Simulation summary

We ran r²SCAN+rVV10 on triclinic C24H20Mn3N10O10 (P-1, triclinic) and found that its convex hull distance ΔE_hull is 233 meV atom⁻¹, its E_coh per atom is 5.12 eV atom⁻¹ and its density ρ is 1.89 g/cm³. We ran DFT-r2SCAN on tetragonal Ca2Ag4ZnAl3 (P-4m2, tetragonal) and found that its reflectance at 450 nm is 72 %, its reflectance at 550 nm is 76 %, its reflectance at 633 nm is 79 % and its reflectance at 650 nm is 79 %. When Ti2Nb3Si4 (P21/c) is calculated with DFT-r2SCAN, the abs. cross section per particle volume (small sphere in water, 400–700 nm) is 14 μm²/μm³ and the abs. cross section per particle volume (small sphere in water, 700–1350 nm) is 5.2 μm²/μm³. When monoclinic CsPHSe3 (C2/m, monoclinic) is calculated with r²SCAN+rVV10, the electric field gradient Vzz at Cs is 5.75 ×10²¹ V/m², the EFG asymmetry parameter η at the Cs site is 0.07, the magnitude of the Cs quadrupole coupling constant is 0.477 MHz, the highest zero-field quadrupole resonance frequency of the Cs nuclei is 0.102 MHz, the electric field gradient Vzz at P is -1.50 ×10²¹ V/m² and the EFG asymmetry parameter η at the P site is 0.61.